Computed values

Formula; Symmetry; Case; Method; Remark; W_sep(with Ir) − W_sep(pure) per Ir atom for rigid cleavage [eV]; Ideal cleavage strength (rigid separation, estimated at the opening where the r2SCAN stress peaks) [GPa]; Relative shift of the maximum traction from the pure-crystal value, estimated at the opening of maximum traction in r2SCAN [%]
copper; Fm-3m; cleavage along a (100) plane doped with Ir at Cu sites, 3.92 Ir atoms/nm² (1 per 4 primitive surface cells), charge-neutral supercell, cleaved between atomic layers 1.79 Å apart; RPBE on rescaled r2SCAN geometries; not checked against measurements; 0.68; 21.5; 17.7